GGA-PBEsol gives TaCa5Sb3O15 (space group P3m1) a me* of 0.41 m0. GGA-PBEsol gives Sn2PbCaO6 (space group P4/mmm) a me* of 0.24 m0. HSE06+D3 gives C18H16Cl2N4O2Te2 (space group P-1) a me* of 1.93 m0. r2SCAN+D4 predicts that Al4CO4 (space group Cmc21) (under uniaxial strain of +1% in the [001] direction) has a me* of 0.40 m0. SCAN+rVV10 gives K2Ca2SbBi (space group P4mm) a me* of 0.22 m0. HSE gives As3N5 (space group C2/c) (at 5 GPa) a me* of 0.36 m0. DFT-LDA predicts that C12H10Cl2HgN2O4 (space group P-1) has a me* of 5.60 m0. r2SCAN+rVV10 gives C6H4BrNO3 (space group P21/c) (at 2 GPa) a me* of 1.53 m0. r²SCAN gives Bi2GeO5 (space group Cmc21) (-3.6% uniaxial strain along [010], other dimensions held) a me* of 0.50 m0. r²SCAN predicts that Al7As3P4 (space group R3m) has a me* of 0.33 m0. PBEsol+D3(BJ) gives AsOF (space group P21) (+0.5% biaxial strain in the (010) plane) a me* of 1.12 m0. HLE17 gives AuKSe (space group P4/nmm) a me* of 0.22 m0. DFT-LDA predicts that C2N2Se3 (space group Pnma) (at 1 GPa) has a me* of 0.62 m0. rVV10 predicts that C28H10F8Se4 (space group P21/c) (lattice fixed to that of C28H10F8S4) (remark: doubtful) has a me* of 2.69 m0. TASK gives GaAlK2S4 (space group C2) (lattice fixed to that of Rb2AlGaS4) a me* of 2.28 m0. rev-vdW-DF2 predicts that In3GaSe3S (space group Cm) (+1% biaxial strain in the (100) plane) (remark: doubtful: the gap is so narrow that the bands may be inverted) has a me* of 0.06 m0. r²SCAN gives Hg2MgTe3 (space group Cmc21) a me* of 0.07 m0. HSE06+D3 gives ZrSe2O6 (space group P-3m1) ((0001)-plane biaxial strain: +3%, cell clamped out of plane) (remark: doubtful: it relaxed to a cell whose proportions differ from the given one's by over 8%) a me* of 0.86 m0. HLE17 gives BP (space group P63/mmc) (ε_biax = +0.75% in the (0001) plane) (remark: doubtful) a me* of 0.34 m0. In experiments on unstrained BP (zincblende, F-43m), the electron mass is 0.67 m_e (300 K). r²SCAN gives Ge2Sn2STe3 (space group P4mm) (remark: doubtful: the gap is so narrow that the bands may be inverted) a me* of 0.21 m0. DFT-LDA predicts that InCsS2 (space group R-3m) has a me* of 0.19 m0. GGA-PBEsol gives Pb3Cd4S6Se (space group R3m) a me* of 0.70 m0. rVV10 predicts that CH7N7O4 (space group Pc) (at 1 GPa) (remark: doubtful) has a me* of 4.64 m0. SG4 gives YBO2Se (space group Cmc21) (under uniaxial strain of -1.2% in the [010] direction) a me* of 1.20 m0. HSE predicts that YLaO3 (space group Imma) has a me* of 0.68 m0. rev-vdW-DF2 gives InB3N2As2 (space group Pmm2) (remark: doubtful: the gap is so narrow that the bands may be inverted) a me* of 0.08 m0. LMBJ gives SnHgAg2SSe3 (space group Cm) a me* of 0.09 m0. EV93 predicts that GeBr2 (space group P63mc) has a me* of 0.43 m0. r2SCAN+rVV10 gives FeN3O3Br (space group P63mc) (at 3 GPa) (remark: doubtful) a me* of 4.55 m0. HSE predicts that VTl2SCl5 (space group I4mm) has a me* of 1.91 m0. r²SCAN predicts that Sn2LaKO6 (space group I-42m) (ε_biax = -2% in the (001) plane) has a me* of 0.34 m0. GGA-PBEsol gives Al4ZnSb4Te (space group R3m) (remark: doubtful) a me* of 0.14 m0.